First-principles data

crystal  space group  case  theory  electronic DOS in a window of about ±0.4 eV centered on the Fermi energy [states/eV per atom]
Zr2AuZn  I4/mmm  -  HISS  0.767
CaLa4Te5  I4/mmm  neutral La-on-Te antisite (next to 4 Ca and 2 La), 50-atom cell  PBEsol  0.666